DFT results

compound, symmetry, case, theory, remark, result
ZrSn2Se6, C2/m, -, optB88-vdW, -, average DOS within approximately ±0.2 eV of the Fermi level 0.193 states/eV per atom
orthorhombic AlCoRuNi, #47, -, r2SCAN, -, average DOS within approximately ±0.2 eV of the Fermi level 0.493 states/eV per atom; mean magnitude of the group velocity on the Fermi surface 3.660 10⁵ m/s; spin polarisation in the vicinity of the Fermi level -39.15 %; maximum atom-resolved spin moment 2.191 μB
monoclinic AgZn4Al2, #12, on the lattice of MgZn4Al2, optPBE-vdW, doubtful, average DOS within approximately ±0.2 eV of the Fermi level 0.340 states/eV per atom
trigonal Fe5Pb, #164, -, WC, -, average DOS within approximately ±0.2 eV of the Fermi level 0.682 states/eV per atom; spin polarisation in the vicinity of the Fermi level -26.56 %; maximum atom-resolved spin moment 2.559 μB